{"formula": "Sb3Ru deposited on HfO2", "xc": "r2SCAN with HSE06 band edges", "remark": "a learned potential made the glass; doubtful", "E_F − E_v at the interface [eV]": 3.029}
{"formula": "crystalline V3Pt deposited on ZrO2, with 7 O/nm² at the interface", "xc": "r2SCAN with HSE06 band edges", "remark": "a learned potential made the glass; doubtful", "E_F − E_v at the interface [eV]": 3.535}
{"formula": "R-3m PdCoO2(01-15) on I23 Bi12SiO20(100)", "xc": "r2SCAN+rVV10 with HSE06 band edges", "remark": "this method failed a lab check: a barrier's change between two metals on one substrate", "E_F − E_v at the interface [eV]": 2.18}
{"formula": "IrTi deposited on HfO2", "xc": "r2SCAN with HSE06 band edges", "remark": "a learned potential made the glass; doubtful", "E_F − E_v at the interface [eV]": 3.988}
{"formula": "crystalline Ti3HfN4 on amorphous HfO2 with 2 O/nm² between them", "xc": "r2SCAN with HSE06 band edges", "remark": "a learned potential made the glass; doubtful", "E_F − E_v at the interface [eV]": 3.963}
{"formula": "amorphous La0.7P0.3O1.8 on GaN", "xc": "r2SCAN with hybrid band edges", "remark": "a learned potential made the glass", "valence band discontinuity (barrier for holes from GaN into La0.7P0.3O1.8) [eV]": 0.483}
{"formula": "Ti3Sb deposited on ZrO2", "xc": "r2SCAN with HSE06 band edges", "remark": "a learned potential made the glass; doubtful", "E_F − E_v at the interface [eV]": 4.15}
{"formula": "crystalline Mo3NbN4 deposited on HfSiO4", "xc": "r2SCAN with HSE06 band edges", "remark": "a learned potential made the glass; doubtful", "E_F − E_v at the interface [eV]": 4.715}